Calculated properties

At the ωB97M-V//ωB97X-D3(BJ) level, the gas-phase dissociative electron attachment e⁻ + SiCl2(NHtBu) → SiCl(NHtBu)⁻ + Cl (remark: not checked against measurements) shows a 0 K thermochemical threshold energy of 2.48 eV. According to ωB97M-V//ωB97X-D3(BJ), the gas-phase dissociative ionization e⁻ + EtNH2 → NHEt + H⁺ + 2 e⁻ (parent molecule: ethylamine) has a 0 K thermochemical threshold energy of 17.64 eV. At the ωB97M-V//ωB97X-D3(BJ) level, the H-loss channel forming BH(CO)⁻ in DEA to gaseous BH$_2$(CO) (remark: not checked against measurements) shows a 0 K thermochemical threshold energy of 2.76 eV. According to ωB97M-V//ωB97X-D3(BJ), the I-loss channel forming SiH$_2$⁻ in DEA to gaseous SiH$_2$I (remark: not checked against measurements) has a 0 K thermochemical threshold energy of 1.12 eV. According to CCSD(T)//ωB97X-D3(BJ), the gas-phase dissociative ionization e⁻ + Hmmp → CH3OCHC(CH3)2OH⁺ + H + 2 e⁻ (parent molecule: 1-methoxy-2-methyl-2-propanol) has a 0 K thermochemical threshold energy of 10.43 eV. At the ωB97M-V//ωB97X-D3(BJ) level, gas-phase dissociative attachment (e + Pt(CO)$_2$(OH$_2$) → H$_2$O + Pt(CO)$_2$⁻) (remark: not checked against measurements) shows a 0 K thermochemical threshold energy of -0.73 eV. At the CCSD(T)//ωB97X-D3(BJ) level, OH⁻ formation from gaseous InCl$_2$(OH) by electron-induced ion-pair dissociation, leaving InCl$_2$⁺ (remark: not checked against measurements) shows a 0 K thermochemical threshold energy of 9.90 eV. According to PBE0-D3(BJ)//ωB97X-D3(BJ), the gas-phase dissociative ionization e⁻ + Hf(CH2Ph)Cl3 → Hf(CH2Ph)Cl2 + Cl⁺ + 2 e⁻ (remark: not checked against measurements) has a 0 K thermochemical threshold energy of 17.97 eV.